Calculated properties

[B3LYP-D4/C-PCM with no outer waters] [Si(C2H4NO2)2(OH)2] in aqueous solution, octahedral, singlet, ligand bound by 2 amine N and 2 carboxyl O; ligand, in any protonation state: glycinate: shortest bond length from Si to the ligand's carboxyl O = 1.829 Å, longest bond length from Si to the ligand's carboxyl O = 1.845 Å, bond length from Si to the ligand's amine N = 1.945 Å, bond length from Si to hydroxide = 1.707 Å
[B3LYP-D4/C-PCM with no outer waters] [Si(C3H2O4)(C3H3O4)(OH)(H2O)2] in aqueous solution, octahedral, singlet, ligand bound by 3 carboxyl O, protonated at carboxyl O; ligand, in any protonation state: malonate: shortest bond length from Si to the ligand's carboxyl O = 1.750 Å, longest bond length from Si to the ligand's carboxyl O = 1.779 Å, bond length from Si to hydroxide = 1.681 Å, shortest bond length from Si to water = 1.864 Å, longest bond length from Si to water = 1.932 Å
[B3LYP-D4/C-PCM with no outer waters] aqueous-phase [Si(C3H2O4)2(OH)(H2O)]−, octahedral, singlet, ligand bound by 4 carboxyl O; ligand, in any protonation state: malonate: shortest bond length from Si to the ligand's carboxyl O = 1.768 Å, longest bond length from Si to the ligand's carboxyl O = 1.791 Å, bond length from Si to hydroxide = 1.690 Å, bond length from Si to water = 1.945 Å